* CoSi<sub>2</sub>, B step edge (close-packed, triangular microfacet) on the (111) face, CaF2-type, no reconstruction, vicinal (221) with 10.8 Å wide terraces ending in a complete Si-Co-Si trilayer, step one trilayer high, lowest-energy edge (PBEsol, mid-range μ), stoichiometric, minimum edge CN = 6 on Co: r2SCAN+rVV10 on rescaled PBEsol geometries (remark: this method missed its lab check) step formation energy per period 674 meV, step formation energy per length 179.5 meV/Å
* H-covered 4H-SiC(000-1), reaction SiH2Cl2(g) + H* → SiH2Cl* + HCl(g) (exchange with a surface group; the two bonds swap partners) at a surface C atom, 0.98 nm² cell: r2SCAN+rVV10 (remark: not checked against measurements) activation barrier (from the adsorbed state) 2.53 eV, transition-state energy (relative to the separated reactants) 2.24 eV, reverse barrier (from the adsorbed products) 2.00 eV, overall barrier (largest rise from any state to a later one, desorption included) 2.53 eV
* Si₃-back-bonded C dangling bond near the polar-face interfaces of nitrided SiO<sub>2</sub> with 4H-SiC, 1.0 Å into the 4H-SiC from interface 2, the C face, (000-1), of 4H-SiC against nitrided SiO2: HISS (remark: one site in one model; one charge is only metastable; the same calculation in HSE06 failed its lab check) transition level above valence band of 4H-SiC (+1/0) -0.18 eV
* Al located at the Σ5 (001) twist grain boundary of fcc Ir, one segregated atom for every 0.74 nm² of boundary: r2SCAN meta-GGA (remark: not checked against measurements) free-surface segregation energy from a substitutional site in bulk Ir (negative if bound) (solute at its most stable site on either fracture surface) -0.57 eV
* HfO<sub>2</sub> (amorphous, 6.7 surface OH per nm²), N atom (bonded to 2 C) of intact adsorbed 1,2,4-triazole, adsorbate coverage of 0.84 per nm²: r2SCAN ΔSCF on r2SCAN+rVV10 geometries (remark: not checked against measurements; one small patch, and a learned potential made the glass) core-level N 1s binding-energy shift (relative to N bonded to 2 C in gaseous triazole) -0.82 eV, initial-state part of the N 1s shift (relative to N bonded to 2 C in gaseous triazole) 0.56 eV, final-state (screening) part of the N 1s shift (relative to N bonded to 2 C in gaseous triazole) -1.38 eV
* solid Sn(C10H18P2) (C10H18P2 has SMILES CC(C)(C)C1=PC(C(C)(C)C)=P1), molecular solid, C2/c, 2 f.u. per primitive cell: r2SCAN+rVV10//rev-vdW-DF2 (remark: the same calculation in rev-vdW-DF2 missed its lab check on differences between like compounds; melting and decomposition are ignored) log10 of the vapor pressure in Pa (25 °C) -2.6, log10 of the vapor pressure in Pa (75 °C) 0.0, log10 of the vapor pressure in Pa (125 °C) 1.9, log10 of the vapor pressure in Pa (175 °C) 3.4, sublimation temperature at a vapor pressure of 1 Torr 405 K
* rocksalt MgO/BeO (110) superlattice, P21 structure at zero stress, 4 + 2 cation planes per period, a ≤ b (pseudocubic): DFT (PBEsol) (remark: not checked against measurements) mean polar displacement of Mg along a 0.000 Å, mean polar displacement of Mg along b 0.000 Å, mean polar displacement of Mg along c 0.169 Å, ionic polarization from formal charges 47.4 μC/cm²
* gas-phase dissociative electron attachment e⁻ + Mo(iPrCp)2 → Mo(iPrCp) + iPrCp⁻: PBE0-D3(BJ)//ωB97X-D3(BJ) (remark: not checked against measurements) thermochemical threshold energy at 0 K 3.77 eV
* a-SiO<sub>2</sub> terminated by OH at an areal density of 4.1 nm⁻², band of the C-H stretch of CH2 bonded to C and N (the lower in wavenumber of 2 such; one mode per cell) at the reacting site after the step O-H* + O-Hf(NEtMe)3* → (O)2Hf(NEtMe)2* + HNEtMe (earlier: Hf(NEtMe)4 binds at O-H and loses NEtMe as HNEtMe), lateral cell size 1.5 nm²: r2SCAN+rVV10 (remark: not checked against measurements; one small patch, and a learned potential made the glass; the product may have lower forms) infrared intensity (per cell, field normal to the surface) 41 km/mol
* amorphous InGaZnO4 (cooled at 270 K/ps), O atom (neighbours Zn at 1.98 Å (which has 4 O), Zn at 2.18 Å (4 O), In at 2.21 Å (6 O), In at 2.25 Å (6 O); 1.75 Å from the defect) at an O vacancy holding one H (charge +1; as H on metal; the missing O was bonded to 1 In, 1 Ga and 2 Zn; nearest metals Ga at 1.9 Å, Zn at 2.0 Å, In at 2.1 Å, Zn at 2.6 Å and Ga at 3.5 Å): LAK on r2SCAN geometries (remark: such values missed their lab check; a learned potential made the glass) quadrupole coupling C_Q of ¹⁷O -3.45 MHz, field-gradient asymmetry η 0.46
* N on O's site in amorphous In-Ga-Zn oxide (In:Ga:Zn = 3:2:1), at an O site originally bonded to Ga at 1.91 Å, In at 2.17 Å, In at 2.21 Å, Zn at 2.24 Å: HISS (remark: a learned potential made the glass; not checked against measurements, and a related check on crystals missed; a single hole may be bound too weakly; one site in one model) effective correlation energy U 0.26 eV
* polar o-HfO<sub>2</sub> with 12.5% of the cations replaced by In and 3.12% of the O sites left vacant as compensation, cell and ions relaxed to zero stress, single Hf<sub>28</sub>In<sub>4</sub>O<sub>62</sub> SQS cell: HSE06 hybrid DFT (remark: not checked against measurements) mean optical permittivity 4.34
* gaseous IrF(CO), name: carbonylfluoroiridium: ωB97M-V//ωB97X-D3(BJ) ground-state spin multiplicity 3
* the reaction (CH3)3CN* + O* → CH3C(CH2)(CH3)N* + OH* on W(110): optB88-vdW//rev-vdW-DF2 (remark: the same calculation in rev-vdW-DF2 missed its lab check) activation barrier from the separately adsorbed reactants 1.70 eV
* AlN(10-10), with one F on each top Al and one H on each top N, etch step *AlF + *N + HF(g) + H2O(g) → *AlF-F + *N-H + H2O(g) (HF splitting its H-F bond over AlF and N, with H2O as the proton's relay), 0.93 nm² cell: HSE06-D3(BJ)//r2SCAN+rVV10 calculated gap of the thin slab with its surface states (before the step) 6.05 eV, highest occupied level of the slab (before the step, relative to vacuum) -9.18 eV, lowest unoccupied level of the slab (before the step, relative to vacuum) -3.14 eV, calculated gap of the thin slab with its surface states (after the step, with any gaseous product gone) 6.03 eV, highest occupied level of the slab (after the step, with any gaseous product gone, relative to vacuum) -9.33 eV, lowest unoccupied level of the slab (after the step, with any gaseous product gone, relative to vacuum) -3.30 eV
* hydrolytic Si–O cleavage facilitated by aqueous H<sub>2</sub>PO<sub>4</sub>⁻ in a Si(OSiH<sub>3</sub>)(OH)<sub>2</sub>-OSiH<sub>3</sub> cluster representing SiO<sub>2</sub>, 1 M etchant, 3 more waters treated explicitly, associative channel: PBE0-D3(BJ)/SMD//B3LYP-D4 (remark: this method missed its lab check; in ωB97M-V/SMD it lies below a neighboring minimum, so is no barrier from that side) Gibbs energy of the second transition state relative to the separated reactants (H transfer, 25 °C) 51.8 kJ/mol
* YAuSi (space group #194), crystal structure from r2SCAN: r2SCAN+SOC ballistic conductance per area (across the (0001) plane) 0.372 ×10¹⁵ S/m², ballistic conductance per area (across the (10-10) plane) 0.362 ×10¹⁵ S/m², ballistic conductance per area (across the (11-20) plane) 0.353 ×10¹⁵ S/m², ballistic conductance per area (across the (10-11) plane) 0.370 ×10¹⁵ S/m²
* elementary step RuCl₂(CO)₃* + H* → RuCl(CO)₃* + HCl* on Ru(0001): RPBE//rev-vdW-DF2 (remark: this method puts whole depositions too far uphill) reaction energy (each species adsorbed separately) 1.14 eV
* Ni<sub>2</sub>Al<sub>3</sub>(0001) slab (space group #164), outer planes as cut: Al/Ni/Al/Ni at depths of 0.0/1.0/1.7/2.4 Å, axes: 4.0 × 4.0 × 4.9 Å: rev-vdW-DF2 (remark: not checked against measurements) surface energy 1.82 J/m2
* initially clean Al(100) after adsorption of 9.4 H atoms per nm², removal of one surface atom as AlH3(g), lateral cell area of 1.27 nm²: rev-vdW-DF2//r2SCAN+rVV10 (remark: not checked against measurements; an upper bound) removal energy (at the easiest site found, with any ligands taken from the surface) 1.62 eV
* an interstitial N2 molecule in amorphous In-Zn oxide (In:Zn = 1:5), Fermi level at the conduction band minimum, against N2 gas: DD-PBE0 (remark: a learned potential made the glass; not checked against measurements; without dispersion) standard deviation over sites beside voids of the formation energy (charge 0) 0.45 eV
* pseudomorphic Ag/Nb(110), 1 ML coverage: r2SCAN+rVV10 work function 4.04 eV, shortest distance from the first layer to substrate Nb 2.86 Å, Bader charge per atom of the first layer -0.30 e, magnitude of the top layer's Hirshfeld spin moment per atom 0.00 μB, top layer's d-band centre relative to the Fermi level -4.69 eV
* clean NiSi(010) (Pnma setting, b the shortest axis), O atom (bonded to H and C, and to Ni of the surface) of intact adsorbed acetic acid, adsorbate coverage of 0.89 per nm²: PBEsol ΔSCF on r2SCAN+rVV10 geometries (remark: not checked against measurements; the thin slab distorts; the surface is metastable, as it has a lower form; at best metastable, as a reacted form is lower) core-level O 1s binding-energy shift (relative to O bonded to H and C in gaseous AcOH, after adding the adsorbate-free surface's work function) -2.65 eV
* rock-salt Zn<sub>0.67</sub>Mg<sub>0.33</sub>O doped with 16.7 at.% Be (cation basis), cell and ions relaxed to zero stress, single Zn<sub>24</sub>Mg<sub>16</sub>Be<sub>8</sub>O<sub>48</sub> SQS cell: r2SCAN+rVV10 (remark: not checked against measurements) lattice constant a 4.208 Å